Calculated properties

At the r2SCAN with a full core hole level, an O atom (neighbours Ga at 1.84 Å (which has 4 O), Ga at 1.85 Å (4 O), In at 2.16 Å (5 O); 2.94 Å from the defect) at an O vacancy (charge 0; the missing O was bonded to 2 Ga and 1 Zn; nearest metals Zn at 1.4 Å, Ga at 1.7 Å, Ga at 2.8 Å, Ga at 3.6 Å and In at 3.7 Å) in amorphous InGaZnO4 of low density (5.24 g/cm³) (1 eV broadening, energy scale calibrated to ZnO's measured peak) (remark: such values missed their lab check; a learned potential made the glass) shows an O K-edge absorption onset at a cross section of 0.25 Mb of 532.31 eV, a center of gravity of the O K-edge absorption from 528 to 548 eV of 538.60 eV, an energy position of peak 1 of 2 in the O K-edge X-ray absorption near-edge structure of 533.9 eV and an O K-edge photoabsorption peak location (no. 2 of 2) of 535.5 eV.